monoclinic (P21/c) HfO2 with Si on 6.25% of the cation sites, with the dopants filling adjacent cation planes in turn, normal to the polar phase's b axis, stress-free, Hf30Si2O64 cell
functional: HSE06 on r²SCAN+rVV10 geometries
remark: not checked against measurements
energy relative to the polar o-phase (Pca2_1): -64.0 meV per formula unit

Sc,Ta co-doped antipolar orthorhombic Pbca HfO2 with 12.5% Sc and 12.5% Ta on the cation sites, unstressed, disorder represented by a single Hf24Sc4Ta4O64 quasirandom cell
functional: GGA-PBEsol
remark: not checked against measurements
energy relative to the polar o-phase (Pca2_1): -16.1 meV per formula unit